Computed values

We ran ωB97M-V//ωB97X-D3(BJ) on dissociative electron ionisation of an isolated InCl(OH)2 molecule into InCl(OH)⁺, neutral OH and 2 outgoing electrons (remark: not checked against measurements) and found that its thermochemical reaction threshold ΔE(0 K) is 11.41 eV.
We ran ωB97M-V//ωB97X-D3(BJ) on the gas-phase dissociative electron attachment e⁻ + ZnCl(dmae) → Zn(dmae)⁻ (rearranged) + Cl (dmae: 2-dimethylaminoethoxo) (remark: not checked against measurements) and found that its thermochemical reaction threshold ΔE(0 K) is 3.47 eV.
We ran r2SCAN-D4//ωB97X-D3(BJ) on the gas-phase electron-impact dissociative ionization BrCN + e⁻ → Br⁺ + CN + 2e⁻ (parent molecule: cyanogen bromide) and found that its thermochemical reaction threshold ΔE(0 K) is 15.65 eV.
We ran B2GP-PLYP-D3(BJ)//ωB97X-D3(BJ) on the gas-phase dissociative electron attachment e⁻ + SnMe2(tBu) → SnMe(tBu)⁻ + CH3 (remark: not checked against measurements) and found that its thermochemical reaction threshold ΔE(0 K) is 0.77 eV.
We ran CCSD(T)//ωB97X-D3(BJ) on the GaCl⁺ + Br + 2e⁻ channel in electron ionization of gaseous GaClBr (remark: not checked against measurements) and found that its thermochemical reaction threshold ΔE(0 K) is 11.35 eV.
When the SF5⁺ + Br + 2e⁻ channel in electron ionization of gaseous SF5Br is calculated with ωB97M-V//ωB97X-D3(BJ) (remark: not checked against measurements), the thermochemical reaction threshold ΔE(0 K) is 11.43 eV.
We ran B2GP-PLYP-D3(BJ)//ωB97X-D3(BJ) on the gas-phase dissociative electron attachment e⁻ + Hacnac → CH3NHC(CH2)CHC(O)CH3⁻ + H (parent molecule: 4-methylamino-3-penten-2-one) (remark: not checked against measurements) and found that its thermochemical reaction threshold ΔE(0 K) is 2.01 eV.
We ran r2SCAN-D4//ωB97X-D3(BJ) on the gas-phase dissociative ionization e⁻ + GeH3Me → GeH2Me⁺ + H + 2 e⁻ (remark: not checked against measurements) and found that its thermochemical reaction threshold ΔE(0 K) is 10.92 eV.
We ran B2GP-PLYP-D3(BJ)//ωB97X-D3(BJ) on ZnH⁻ formation by dissociative electron capture in gaseous ZnH(vinyl) with loss of a C2H3 radical (remark: not checked against measurements) and found that its thermochemical reaction threshold ΔE(0 K) is 2.73 eV.
We ran B2GP-PLYP-D3(BJ)//ωB97X-D3(BJ) on the reaction InBrI(g) + e⁻ → InBr⁻(g) + I(g) (remark: not checked against measurements) and found that its thermochemical reaction threshold ΔE(0 K) is 0.40 eV.
When the gas-phase dissociative electron attachment e⁻ + VCl3(SMe) → VCl2(SMe)⁻ + Cl is calculated with ωB97M-V//ωB97X-D3(BJ) (remark: not checked against measurements; far from the other functionals), the thermochemical reaction threshold ΔE(0 K) is 0.48 eV.
We ran PBE0-D3(BJ)//ωB97X-D3(BJ) on the gas-phase dissociative electron attachment e⁻ + VCl3(NCO) → VCl2(NCO)⁻ + Cl (remark: not checked against measurements) and found that its thermochemical reaction threshold ΔE(0 K) is 0.17 eV.
We ran r2SCAN-D4//ωB97X-D3(BJ) on the SI⁺ + I + 2e⁻ channel in electron ionization of gaseous SI2 (remark: not checked against measurements) and found that its thermochemical reaction threshold ΔE(0 K) is 10.43 eV.
When dissociative electron ionisation of an isolated CoO(OH) molecule into CoO⁺, neutral OH and 2 outgoing electrons is calculated with ωB97M-V//ωB97X-D3(BJ) (remark: not checked against measurements), the thermochemical reaction threshold ΔE(0 K) is 12.50 eV.
We ran B2GP-PLYP-D3(BJ)//ωB97X-D3(BJ) on the gas-phase dissociative electron attachment e⁻ + PMe2(SMe) → PMe2⁻ + SMe (remark: not checked against measurements) and found that its thermochemical reaction threshold ΔE(0 K) is 2.28 eV.
When the gas-phase dissociative electron attachment e⁻ + CH2I2 → CH2I + I⁻ is calculated with r2SCAN-D4//ωB97X-D3(BJ) (remark: not checked against measurements), the thermochemical reaction threshold ΔE(0 K) is -1.03 eV.
When the gas-phase dissociative ionization e⁻ + GeMe2I → GeMeI + CH3⁺ + 2 e⁻ is calculated with B2GP-PLYP-D3(BJ)//ωB97X-D3(BJ) (remark: not checked against measurements), the thermochemical reaction threshold ΔE(0 K) is 11.51 eV.
We ran r2SCAN-D4//ωB97X-D3(BJ) on the MgF⁻ + NH2 channel of dissociative attachment to MgF(NH2) in the gas phase (remark: not checked against measurements) and found that its thermochemical reaction threshold ΔE(0 K) is 2.07 eV.
We ran ωB97M-V//ωB97X-D3(BJ) on the gas-phase ion-pair formation e⁻ + AlBr3(C2H4) → AlBr3⁻ + C2H4⁺ + e⁻ (remark: not checked against measurements) and found that its thermochemical reaction threshold ΔE(0 K) is 9.33 eV.
We ran ωB97M-V//ωB97X-D3(BJ) on the gas-phase electron-impact dissociative ionization GeFCl2 + e⁻ → F⁺ + GeCl2 + 2e⁻ (remark: not checked against measurements) and found that its thermochemical reaction threshold ΔE(0 K) is 20.54 eV.
We ran r2SCAN-D4//ωB97X-D3(BJ) on the electron-impact fragmentation of CHClI2 gas into the cation CHClI⁺ and the atomic anion I⁻ (remark: not checked against measurements) and found that its thermochemical reaction threshold ΔE(0 K) is 6.73 eV.
When the NbF4(AsH3)⁺ + F + 2e⁻ channel in electron ionization of gaseous NbF5(AsH3) is calculated with B2GP-PLYP-D3(BJ)//ωB97X-D3(BJ) (remark: not checked against measurements), the thermochemical reaction threshold ΔE(0 K) is 12.64 eV.
We ran ωB97M-V//ωB97X-D3(BJ) on the ionizing electron–B(SiH3)Cl2 collision producing BCl2 + SiH3⁺ + 2e in the gas phase (remark: not checked against measurements) and found that its thermochemical reaction threshold ΔE(0 K) is 11.72 eV.
When the gas-phase ion-pair formation e⁻ + HfCp2Br2 → HfCp2Br⁺ + Br⁻ + e⁻ is calculated with r2SCAN-D4//ωB97X-D3(BJ) (remark: not checked against measurements), the thermochemical reaction threshold ΔE(0 K) is 6.61 eV.